DFT results

a shorted capacitor of polar (Pca21) Hf0.5Zr0.5O2 (001) between TiN(110) electrodes, 8 cation planes thick, ordered alloy, rock-salt TiN strained to fit the film, abrupt single-domain model, polarization counted from cubic fluorite by TASK on r²SCAN+rVV10 geometries (remark: not checked against measurements) => out-of-plane electric field in the film (negative if it opposes the polarization) -8.2 MV/cm
MFM capacitor at 0 V (ferroelectric: Pca21 Hf₀.₅Zr₀.₅O₂ (111), both electrodes: Ir (111)), 6 cation planes thick, ordered alloy, fcc Ir strained to fit the film, abrupt single-domain model, polarization counted from cubic fluorite, with 1/2 N added for each outermost cation at its top interface, polarized toward the top interface by r²SCAN+rVV10 (remark: not checked against measurements) => out-of-plane electric field in the film (negative if it opposes the polarization) 1.0 MV/cm
a shorted capacitor of wurtzite Al0.67Sc0.33N (0001) between Ru(0001) electrodes, 10 cation planes thick, ordered alloy with zigzag chains of the rarer cation, hcp Ru strained to fit the film, abrupt single-domain model by TASK on r²SCAN+rVV10 geometries (remark: not checked against measurements) => out-of-plane electric field in the film (negative if it opposes the polarization) 1.5 MV/cm
a shorted capacitor of polar (Pca21) HfO2 (001) between IrAl(110) electrodes, 8 cation planes thick, CsCl-type IrAl strained to fit the film, abrupt single-domain model, polarization counted from cubic fluorite by r²SCAN+rVV10 (remark: not checked against measurements; sensitive to the k-mesh) => out-of-plane electric field in the film (negative if it opposes the polarization) 1.5 MV/cm
a shorted capacitor of wurtzite Zn0.67Mg0.33O (0001) between Ru(0001) electrodes, 8 cation planes thick, ordered alloy with zigzag chains of the rarer cation, hcp Ru strained to fit the film, abrupt single-domain model by r²SCAN+rVV10 (remark: not checked against measurements; a band edge is near the Fermi level in r2SCAN+rVV10, so carriers may spill into the film) => out-of-plane electric field in the film (negative if it opposes the polarization) 5.8 MV/cm
tetragonal (P4mm) BaTiO₃(001) sandwiched between short-circuited Pt(001) electrodes, 17-cation-plane film, TiO₂-ended, fcc Pt epitaxially strained to the film, abrupt interfaces, one polar domain, outermost cation layer at the top interface 100 % Hf, positive bound charge at the top interface by TASK on r²SCAN+rVV10 geometries (remark: not checked against measurements) => out-of-plane electric field in the film (negative if it opposes the polarization) 1.0 MV/cm
wurtzite Al₀.₆₇Sc₀.₃₃N(0001) film sandwiched between Ti-terminated TiN(111) electrodes under short-circuit conditions, 8 cation planes thick, ordered alloy with zigzag chains of the rarer cation, rock-salt TiN strained to fit the film, single domain, with Mg in place of all the outermost cations at its top interface, polarized away from the top interface by PBEsol on r²SCAN+rVV10 geometries (remark: not checked against measurements; the electrode is strained by up to 5.6%) => out-of-plane electric field in the film (negative if it opposes the polarization) 0.5 MV/cm
MFM capacitor at 0 V (ferroelectric: Pca21 ZrO₂ (111), both electrodes: Cr (111)), body-centred cubic Cr strained onto a film of 6 cation planes, atomically abrupt contacts, single-domain state, zero of polarisation at cubic fluorite by r²SCAN+rVV10 (remark: not checked against measurements; the electrode is strained by up to 6.5%; an electrode reconstructed; sensitive to spin) => out-of-plane electric field in the film (negative if it opposes the polarization) 2.6 MV/cm
ferroelectric orthorhombic (Pca2_1) Hf₀.₅Zr₀.₅O₂(001) sandwiched between short-circuited Si-terminated CoSi₂(001) electrodes, 8 cation planes thick, ordered alloy, fluorite-type CoSi2 strained to fit the film, abrupt single-domain model, polarization counted from cubic fluorite, with 1/2 F added for each outermost cation at its top interface, polarized toward the top interface by PBEsol on r²SCAN+rVV10 geometries (remark: not checked against measurements; the electrode is strained by up to 5.1%) => out-of-plane electric field in the film (negative if it opposes the polarization) 0.1 MV/cm
shorted capacitor of wurtzite Al0.67Sc0.33N (0001) on Pt(111) and under Hf-ended HfN(111), 8 cation planes thick, ordered alloy with zigzag chains of the rarer cation, fcc Pt and rock-salt HfN strained to fit the film, abrupt single-domain model, polarized away from the top interface by LDA on r²SCAN+rVV10 geometries (remark: not checked against measurements) => out-of-plane electric field in the film (negative if it opposes the polarization) 6.9 MV/cm
short-circuited capacitor of tetragonal P4mm PbZr₀.₅Ti₀.₅O₃(001) with TiN(001) electrodes, 16 cation planes thick, ending in (Zr,Ti)O2 below and PbO above, ordered alloy, rock-salt TiN strained to fit the film, abrupt single-domain model, polarized toward the top interface by r²SCAN+rVV10 (remark: not checked against measurements; the electrode is strained by up to 5.5%; sensitive to spin) => out-of-plane electric field in the film (negative if it opposes the polarization) 0.2 MV/cm
HfO₂(001) thin-film capacitor (monoclinic P21/c phase, Ru(0001) electrodes, short-circuited), 8 cation planes thick, clamped to the polar phase's lattice, twofold axis a along the polar phase's long axis, hcp Ru strained to fit the film, abrupt single-domain model by RPBE on r²SCAN+rVV10 geometries (remark: not checked against measurements; the electrode is strained by up to 6.4%) => out-of-plane electric field in the film (magnitude) 0.0 MV/cm